Computed values

Task: estimate the MACE-MPA-0 (machine-learned potential) result for ordered Sn0.5Ge0.1Si0.4 (Cm).
Answer: formation energy 0.13 eV per atom

Task: estimate the DFT-HSE06 result for the uranium nickel phosphide UNi2P2 (P4/nmm) (remark: doubtful).
Answer: formation energy -1.07 eV per atom

Task: estimate the rev-vdW-DF2 result for CaYLi2Sn2 intermetallic (P-3m1).
Answer: formation energy -0.61 eV per atom

Task: estimate the DFT-PBEsol result for WCu7 (Fm-3m).
Answer: formation energy 0.34 eV per atom

Q: What does DFT-HSE06 give for SnMoSSe3 (Pm) (remark: doubtful: it includes the strain energy of another functional's geometry)?
A: The formation energy is -0.33 eV per atom.

Task: estimate the DFT-PBEsol result for Sn4ZnSeTe4 (R3m).
Answer: formation energy -0.28 eV per atom

Task: estimate the BLYP result for PtIrGeSi (Pm).
Answer: formation energy -0.42 eV per atom

Q: What does BEEF-vdW give for Ti2Co3Zn intermetallic (R-3m)?
A: The formation energy is -0.18 eV per atom.

Task: estimate the DFT-r2SCAN result for Ba3CaPb2O9 (P-3m1).
Answer: formation energy -2.01 eV per atom

Q: What does r2SCAN+D3(BJ) give for strontium zincate (R-3m) (remark: doubtful: it includes the strain energy of another functional's geometry)?
A: The formation energy is -2.19 eV per atom.

Task: estimate the DFT-HSE06 result for Ag2CdGeSSe3 (P1).
Answer: formation energy -0.41 eV per atom

Task: estimate the DFT-r2SCAN result for the barium iron bismuth oxide Ba2FeBiO6 (Fm-3m) (remark: not the ground state).
Answer: formation energy -2.11 eV per atom